* orthorhombic MgPd5Au6 (Cmmm, orthorhombic): DFT-r2SCAN calculated band-gap energy (incl. SOC) 0.00 eV
* K3Y2PaS6 (C2/m): r2SCAN+rVV10 calculated band-gap energy (incl. SOC) 0.00 eV
* orthorhombic MgHf2ZrN4 (Imma, orthorhombic): DFT-r2SCAN calculated band-gap energy (incl. SOC) 0.00 eV
* monoclinic AgBiSn2Te4 (P2/m, monoclinic): DFT-HSE06 calculated band-gap energy (incl. SOC) 0.00 eV
* triclinic Mo2Rh9Ir (P-1, triclinic): DFT-r2SCAN calculated band-gap energy (incl. SOC) 0.00 eV
* orthorhombic Ca6SnGe2 (Immm, orthorhombic): DFT-r2SCAN calculated band-gap energy (incl. SOC) 0.00 eV
* orthorhombic Fe3Ni3Ir2 (Immm, orthorhombic): DFT-r2SCAN calculated band-gap energy (incl. SOC) 0.00 eV
* Ca3Pt2Bi3 (Cmcm): r2SCAN+rVV10 calculated band-gap energy (incl. SOC) 0.00 eV
* Ba2Au4AlSi3 (P-4m2): DFT-r2SCAN calculated band-gap energy (incl. SOC) 0.00 eV
* HfZr2Co2Pd2As4 (Pm): DFT-r2SCAN calculated band-gap energy (incl. SOC) 0.00 eV
* tetragonal RaSr3Ti4O12 (P4/mmm, tetragonal): DFT-HSE06 calculated band-gap energy (incl. SOC) 3.19 eV
* monoclinic La6Pt2AuN (P21/c, monoclinic): DFT-r2SCAN calculated band-gap energy (incl. SOC) 0.00 eV
* tetragonal MgCoSn (P4/nmm, tetragonal): DFT-r2SCAN calculated band-gap energy (incl. SOC) 0.00 eV
* hexagonal InMo3Se3 (P63/m, hexagonal): DFT-HSE06 calculated band-gap energy (incl. SOC) 0.00 eV [experimental value: band gap 0 eV (a metal, no gap)]
* orthorhombic Sr2InSnSe5 (Cmc21, orthorhombic): r2SCAN+rVV10 calculated band-gap energy (incl. SOC) 0.00 eV
* cubic ScTiCoIr (F-43m, cubic): DFT-r2SCAN calculated band-gap energy (incl. SOC) 0.00 eV
* orthorhombic Ta6NbPt (Amm2, orthorhombic): DFT-r2SCAN calculated band-gap energy (incl. SOC) 0.00 eV
* Ba2Au3Al4Ge (P-4m2): DFT-r2SCAN calculated band-gap energy (incl. SOC) 0.00 eV
* monoclinic WRu2Pt4 (C2/m, monoclinic): DFT-r2SCAN calculated band-gap energy (incl. SOC) 0.00 eV
* monoclinic Ir2Zn3 (C2/m, monoclinic): DFT-r2SCAN calculated band-gap energy (incl. SOC) 0.00 eV
* tetragonal La2Pd4GaSb3 (P-4m2, tetragonal): DFT-HSE06 calculated band-gap energy (incl. SOC) 0.00 eV
* tetragonal TiIr8 (I4/mmm, tetragonal): DFT-r2SCAN calculated band-gap energy (incl. SOC) 0.00 eV
* Ga7Sn (I4/mmm): DFT-r2SCAN calculated band-gap energy (incl. SOC) 0.00 eV
* tetragonal Ba2IrN (P4/mmm, tetragonal): r2SCAN+rVV10 calculated band-gap energy (incl. SOC) 0.00 eV